Calculated properties

Q: What does r2SCAN+rVV10 give for a bilayer of H-MoSTe (S-Mo-Te from the bottom) with its upper layer shifted 5/6 of the cell's long diagonal from AbA AcA stacking (sites lettered from the bottom, anions in capitals, AbA BaB is at 1/3) (remark: not checked against measurements; rough, as the gap is nearly or fully closed)?
A: The ΔE_tot w.r.t. AbA BaB stacking is 54.49 meV per unit cell, the vertical separation between the closest atomic planes of neighboring layers is 3.674 Å and the potential step (top vacuum minus bottom vacuum) is 2607.7 mV.